DFT results

GaSe2Te3Y6 (C2/m), temperature: 300, mass of: Se, mass: 300.0 by Boltzmann equation in r2SCAN+rVV10, with Se's mass set to 300 -> r²SCAN BTE mode-averaged phonon linewidth normalized by frequency at 300 K with mass substitution on one element 0.75 %, off-diagonal share of the phonon thermal conductivity at 300 K from r2SCAN Boltzmann transport with one atomic species assigned a different mass 3.46 %, four-phonon contribution to the total scattering rate of heat-carrying phonons at 300 K with one element's mass modified (BTE, r2SCAN) 7.5 %, Λ50 at 300 K (phonon BTE, r2SCAN, mass of one element changed) 58.5 nm
CrB-type AlHf, temperature: 300, mass of: Al, mass: 90.0 by Boltzmann equation in r2SCAN, with Al's mass set to 90 -> r²SCAN BTE mode-averaged phonon linewidth normalized by frequency at 300 K with mass substitution on one element 0.70 %, off-diagonal share of the phonon thermal conductivity at 300 K from r2SCAN Boltzmann transport with one atomic species assigned a different mass 1.00 %, four-phonon contribution to the total scattering rate of heat-carrying phonons at 300 K with one element's mass modified (BTE, r2SCAN) 6.0 %, Λ50 at 300 K (phonon BTE, r2SCAN, mass of one element changed) 26.2 nm